At the r2SCAN+rVV10 level, I₃NRh₂Sr₆ (C2/m) shows an E_above_hull of 47 meV atom⁻¹, a cohesive energy (E_coh) of 3.70 eV per atom, a theoretical density of 5.12 g/cm^3 and a spin-orbit-corrected formation energy per atom of -0.984 eV per atom.
According to r²SCAN, Ga₃MgPt₄Sr₂ (P-4m2) has a size of the Mg NMR quadrupolar coupling CQ of 1.85 MHz and a maximum magnesium nuclear quadrupole resonance (NQR) frequency of 0.555 MHz.
According to r²SCAN, BaZn3Ga4 (P4/mmm) has a position of the reflectivity dip of 600 nm and a reflectance at the dip of 59 %.
At the r²SCAN level, BaSnV2O8 (P-3) shows a formation enthalpy of -2.60 eV per atom.
At the r2SCAN+rVV10 level, C₁₅H₁₀BrClO₃S (P-1) shows a zz component of the S electric-field-gradient tensor in its principal axis system of 1.37 ×10²¹ V/m², an asymmetry parameter of the electric field gradient at S of 0.13, a size of the S NMR quadrupolar coupling CQ of 2.29 MHz, a maximum sulfur nuclear quadrupole resonance (NQR) frequency of 1.15 MHz, a zz component of the Br electric-field-gradient tensor in its principal axis system of 75.9 ×10²¹ V/m² and an asymmetry parameter of the electric field gradient at Br of 0.08.
At the r²SCAN level, CoCu₃La₄ (Pmm2) shows an average net Bader charge per La atom of 1.10 e, an average net Bader charge per Co atom of -1.15 e and an average net Bader charge per Cu atom of -1.09 e.
According to r2SCAN+U, CaCoLa₂O₆ (P2₁/c) has an average net Bader charge per Ca atom of 1.52 e, an average net Bader charge per La atom of 2.14 e, an average net Bader charge per Co atom of 1.70 e and an average net Bader charge per O atom of -1.25 e.
According to r²SCAN, AsN₂Np₂ (P-3m1) has a CIE L* of 73, a colour parameter a* of -2, a b* value of 4 and a chroma in the CIE L*a*b* colour space of 4.
According to r²SCAN, Al₂LaMg₄ (Cmmm) has an imaginary part of the interband dielectric function at 0.5 eV of 49, an imaginary part of the interband dielectric function at 0.75 eV of 37, an imaginary part of the interband dielectric function at 1 eV of 31, an imaginary part of the interband dielectric function at 1.25 eV of 31, an imaginary part of the interband dielectric function at 1.5 eV of 38 and an imaginary part of the interband dielectric function at 2 eV of 24.
At the r²SCAN level, BaCaGa (I4mm) (remark: metallic, and in good metals electrons carry most of the heat) shows a carrier thermal conductivity at 300 K according to the Wiedemann–Franz law of 16 W/m-K, a bulk modulus divided by modulus of rigidity of 1.46, a longitudinal sound velocity vL of 3.28 km/s, a transverse acoustic velocity of 1.96 km/s, an average acoustic velocity of 2.17 km/s, a Debye temperature of 195 K and a κph,min of 0.37 W/m-K.
At the r²SCAN level, Cu₄GeP₈ (I4₁/a) shows an electron effective mass of 0.38 m₀.
At the r²SCAN level, TiAgIn (Cmcm) shows an electronic DOS at the Fermi energy of 0.35 per eV per atom.
According to r²SCAN, Hf₆NO (P-31c) has a CIE L* of 75, a colour parameter a* of -1, a b* value of -1 and a chroma in the CIE L*a*b* colour space of 2.
According to r2SCAN shifted to the HSE06 gap, InLiO₄Pb (Imma) has a real part of the refractive index for E ∥ a at 589 nm of 2.03, a refractive index for 589 nm light polarised parallel to the b-axis of 2.07 and a RI at 589 nm (along c) of 2.09.
At the r2SCAN+rVV10 level, Cl₄In₂KTl (P2/m) shows a hole mass 5° off the a-axis of 0.41 m₀, a hole effective mass along the b axis of 0.42 m₀ and a hole mass 5° off the ab-plane normal of 0.43 m₀.
At the r2SCAN+rVV10 level, C15H10N2O2S (Cc) shows an E_above_hull of 220 meV atom⁻¹, a cohesive energy (E_coh) of 5.35 eV per atom and a theoretical density of 1.47 g/cm^3.
At the r2SCAN+rVV10 level, CoSe₂V (P-4m2) shows a formation enthalpy of -0.58 eV per atom.
According to r²SCAN, Ir2HfAl (I4/mmm) has a formation enthalpy of -1.07 eV per atom.
According to r2SCAN shifted to the HSE06 gap with spin–orbit coupling, ordered Cd₀.₅Zn₀.₅Te (R3m) has a zero-frequency electronic refractive index of 2.72, a high-frequency dielectric constant of 7.40, a n(589 nm) of 3.02, a static electronic birefringence of 0.024, a birefringence at 589 nm of 0.069 and an E_onset (direct absorption, α = 1/μm) of 1.56 eV.
According to r²SCAN, Fe₃Ni₃Pt₂ (Pmmm) has a d ln M/d ln V of 0.51 and a bulk modulus under hydrostatic loading of 209 GPa.
At the r2SCAN+U level, Ni₃O₁₆P₄V (Pm) shows a magnetic moment of 0.21 μB/atom.
At the r2SCAN+U level, FePaGe2O8 (I-4m2) shows a magnetic moment of 0.00 μB/atom.
According to r²SCAN, Ti2CoCu (Fm-3m) has a real part of the dielectric function at 633 nm of 4.5 and an imaginary part of the dielectric constant at a wavelength of 633 nm of 14.
At the r²SCAN level, Cu₄Pd (P4₂/m) (remark: metallic, and in good metals electrons carry most of the heat) shows a bulk modulus divided by modulus of rigidity of 3.29, a longitudinal sound velocity vL of 4.90 km/s, a transverse acoustic velocity of 2.28 km/s, an average acoustic velocity of 2.57 km/s, a Debye temperature of 332 K and a κph,min of 0.99 W/m-K.
According to r²SCAN, BiInAl2S6 (C2/c) has a second-order elastic constant C11 of 101 GPa, a second-order elastic constant C12 of 47.6 GPa, a second-order elastic constant C13 of 48.2 GPa, a second-order elastic constant C22 of 96.7 GPa, a second-order elastic constant C23 of 54.0 GPa and a second-order elastic constant C33 of 113 GPa.
According to HSE, Sr3Fe2TeO9 (P-3c1) has a max. abs. magnetic moment per Fe atom (within atomic spheres) of 3.89 μ_B.
At the r²SCAN level, Au₇Ca₂Zn₂ (C2/m) shows a shortest Au–Zn distance of 2.59 Å and a shortest Ca–Au distance of 3.05 Å.
At the r²SCAN level, Nb₅Ta₂Ti₅ (C2/m) shows a calculated band gap Eg of 0.00 eV.
At the r²SCAN level, Al₃Au₄La₂Sc (P-4m2) (remark: metallic, and in good metals electrons carry most of the heat) shows a bulk modulus divided by modulus of rigidity of 3.27, a longitudinal sound velocity vL of 3.81 km/s, a transverse acoustic velocity of 1.77 km/s, an average acoustic velocity of 2.00 km/s, a Debye temperature of 213 K and a κph,min of 0.53 W/m-K.
At the r²SCAN level, In₅Sn₇ (Pmm2) shows a plasma energy ħω_p of 7.37 eV, a √⟨v_F²⟩ of 10.7 ×10⁵ m/s, a resistivity–mean free path product (ρλ) of 10.3 ×10⁻¹⁶ Ω m², a lowest free-carrier plasma energy of 6.66 eV, a maximum plasma energy ħω_p of 7.97 eV and a resistivity–mean free path product along the best axis of 8.70 ×10⁻¹⁶ Ω m².
At the r2SCAN+rVV10 level, C₅H₄ClNO₂ (P2₁/c) shows an electron effective mass of 5.00 m₀.
According to r²SCAN, Pd9Te4 (P21/c) has a second-order elastic constant C46 of -5.0 GPa.